r2SCAN+rVV10 run on Tl₆In₃Br₁₄ (space group P3, #143) finished: shortest In–Br bond length = 2.51 angstrom, shortest Tl–Br bond length = 3.19 angstrom